Calculated properties

With rVV10, we obtain for a freestanding sheet of chromium triiodide [#148] (1 ML) a total magnetic moment per atom of 0.75 Bohr magnetons per atom.

Calculations on Ti2Br4ICl [#6] with rVV10 yield a compression modulus of 17 GPa.

With DFT-HSE06, we obtain for HfMn2O3 [#190] a N(E) within ~0.4 eV of EF of 0.224 states/eV per atom, a spin polarization near EF of -88.55 %, a maximum site-projected spin moment of 4.211 μB and an alloy formation enthalpy from the P-62m parent compounds HfO and MnO of -84.94 meV atom⁻¹.

With DFT-HSE06, we obtain for the (101) surface of BaCaZn [#129] (film 11.1 angstroms in thickness) an E_vac − EF of 2.82 eV.

With DFT-HSE06, we obtain for a sheet of Pd2SeS3 [Pc] (1 layer) a calculated band gap of 1.75 eV.

With vdW-DF3-opt1, we obtain for Ru5PdGa6 [#71] a N(E) within ~0.4 eV of EF of 0.671 states/eV per atom.

Calculations on a neutral Pt-on-Sb antisite (next to 2 Ni, 1 Pt and 1 Sb) in PtNiSb4 [P2/m] (24-atom cell) with DFT-PBEsol yield a N(E) within ~0.4 eV of EF of 0.391 states/eV per atom.

Calculations on a neutral Mg-on-Sn antisite defect in MgGaSnN3 [#9] (36-atom supercell) with DFT-HSE06 yield a calculated largest energy gap near the Fermi level of 1.199 eV, a calculated HOMO-LUMO gap of 0.935 eV, a net μ_spin per cell of 2 μB and a maximum site-projected spin moment of 0.653 μB.

With DFT (LDA), we obtain for the (100) surface of Mg2MnSe3 [Imm2] (6.3 Å film) (remark: not the ground state) a conduction band minimum below the vacuum level of 4.57 eV.

With DFT-PBEsol, we obtain for Cl at the S position (site 2 of 2) in Y8C3NS4 [#166] (1 out of 8) a N(E) within ~0.4 eV of EF of 0.182 states/eV per atom.

With DFT-r2SCAN, we obtain for Ba4CaZn [#123] an E_f of -0.04 eV per atom.

Calculations on Ga5As4Sb [#119] with DFT (LDA) (remark: doubtful: it includes the strain energy of another functional's geometry) yield an E_f of -0.27 eV per atom.